{"compound": "HfZrO₄", "space_group": "No. 7", "system": "La_Zr–Sc_Hf complex, polar orthorhombic phase, Hf and Zr in alternate (001) planes, charge -1, spin 1/2, about C1 symmetry, nucleus: Sc with 7 O at 2.03 to 2.40 Å, part of the defect, 2.09 Å from the atom with the most spin", "method": "HSE06 hybrid DFT", "remark": "transition-metal guests' couplings missed their lab check; this charge is never the stable one", "⁴⁵Sc HFC principal component A_ii (smallest by absolute value) [MHz]": -14.3, "principal ⁴⁵Sc hyperfine coupling constant (second largest in magnitude) [MHz]": -17.2, "largest-magnitude principal ⁴⁵Sc HFCC [MHz]": -18.4, "core-polarisation contribution to A_iso(⁴⁵Sc) [MHz]": 1.41}